Calculated properties

Within LDA, AuGaSe2 [P42/m] is found to have an average electron effective mass of 0.87 m_e.
Within HSE06+D3(BJ), PdPtSn2S8 [P-1] is found to have an average electron effective mass of 0.56 m_e.
Mg2HgZnS4 [I-42m] was studied in r²SCAN, where its average electron effective mass equals 0.22 m_e.
Within HSE12+SOC, BaCa3Ge2 [Pmc21] is found to have an average electron effective mass of 0.21 m_e.
InGaS3 [Cmc21] was studied in r²SCAN+D3(BJ), where its average electron effective mass equals 0.24 m_e.
SrPb2C3O9 [C2] was studied in mBJ, where its average electron effective mass equals 1.36 m_e.
YBiMo2N6 [C2/c] was studied in r²SCAN, where its average electron effective mass equals 0.72 m_e.
SrCaAl2O5 [Cm] was studied in GGA-PBEsol, where its average electron effective mass equals 0.44 m_e.
SnZnSSe [R3m] was studied in rSCAN, where its average electron effective mass equals 0.41 m_e.
Within GGA-PBEsol, Mg8SiGe3O16 [Pm] is found to have an average electron effective mass of 0.39 m_e.
Within r²SCAN, rocksaline MgWN2 is found to have an average electron effective mass of 0.48 m_e.
Within SOGGA, Li2ZnSiSeSTe2 [P1] (remark: doubtful) is found to have an average electron effective mass of 0.28 m_e.
Within optB88-vdW, an ultrathin sheet of SrCdAsI [R-3m] (2 layers) is found to have an average electron effective mass of 0.08 m_e.
Cs2AuAs [Cmcm] was studied in r²SCAN, where its average electron effective mass equals 0.42 m_e.
Within r²SCAN, Ca2MgS3 [Immm] (remark: doubtful) is found to have an average electron effective mass of 0.44 m_e.
A sheet of Hf2ZrSnS8 [C2/m] (3 layers) was studied in rVV10, where its average electron effective mass equals 0.37 m_e.
Within rSCAN, an ultrathin sheet of BiSbSeTe2 [R3m] (1 layer) is found to have an average electron effective mass of 0.12 m_e.
Rb2TiCl4Br2 [I4/mmm] was studied in r²SCAN (remark: doubtful), where its average electron effective mass equals 2.42 m_e.
Within SG4, Ca2PbBr6 [P-31m] is found to have an average electron effective mass of 0.72 m_e.
Within TASK, AuInTe2 [Pccm] is found to have an average electron effective mass of 0.30 m_e.
Within GGA-PBEsol, K2NaCrH6 [Fm-3m] is found to have an average electron effective mass of 0.69 m_e.
Within GGA-PBEsol, Ra4Mg4Sb3PH4 [P3m1] is found to have an average electron effective mass of 0.35 m_e.
An ultrathin sheet of BiSb3Te6 [Pm] (2 layers) was studied in r²SCAN+D3(BJ), where its average electron effective mass equals 0.10 m_e.
Zn3V2O8 [R-3m] was studied in r²SCAN, where its average electron effective mass equals 3.62 m_e.
Within MGGAC, Ba4PI5 [C2/m] (remark: doubtful) is found to have an average electron effective mass of 0.57 m_e.
Within LDA, Sb2S3 [P21/m] is found to have an average electron effective mass of 0.30 m_e.
KLiAgVO4 [I-4] was studied in r²SCAN, where its average electron effective mass equals 2.42 m_e.
HfS2 [R-3m] was studied in HSE06+D3, where its average electron effective mass equals 0.48 m_e.
Within LDA, an ultrathin sheet of TaOI2 [C2/m] (2 layers) (remark: doubtful) is found to have an average electron effective mass of 0.32 m_e.
An ultrathin sheet of HfPt4S4Se6 [Cm] (2 layers) was studied in rVV10, where its average electron effective mass equals 0.57 m_e.
Within r²SCAN+D3(BJ), C3NH5Br [P-1] (remark: doubtful) is found to have an average electron effective mass of 2.40 m_e.
A sheet of WMoSe2Te2 [Cm] (2 layers) was studied in r²SCAN+D3(BJ), where its average electron effective mass equals 0.49 m_e.